DFT results

Pt-Pd compound PtPd5 (P-6m2, No. 187), substitutional cadmium on the palladium site (site 2 of 3), 1 of 45 replaced / PET-OMat-S (machine-learned potential) / ΔE_sub: -1.01 eV
Au-Al compound Au8Al (I4/mmm, No. 139) / PBEsol / volume per atom: 16.8 Å³ per atom
Ba2ScAuO6 (Fm-3m) / HISS / calculated max. energy gap near EF: 4.097 eV / calculated energy gap between occupied and unoccupied states: 4.097 eV
MgC2 (P42/mnm), As substituting for Mg, 1 in 16 / optB88-vdW / net spin magnetisation per cell: 1 μ_B / highest spin moment of any atom: 0.557 μ_B
Ca4IrCu (C2/c), (001) surface, 8.0 Å film / PBEsol / average DOS within approximately ±0.2 eV of the Fermi level: 0.769 states/eV per atom
GeRhTe3 (R-3, No. 148), 2D slab, number of layers: 3 / r2SCAN / electron affinity (EA): 4.44 eV
Ca-Pd-In-Sn compound Ca2Pd4InSn (P-3m1, No. 164), (10-10)-oriented surface, d_slab = 7.9 Å / rMS-RPBEl (remark: doubtful) / average DOS within approximately ±0.2 eV of the Fermi level: 0.477 states/eV per atom
Ca-Ag-Ga compound CaAgGa4 (C2/m, No. 12) / PBEsol / volume per atom: 19.3 Å³ per atom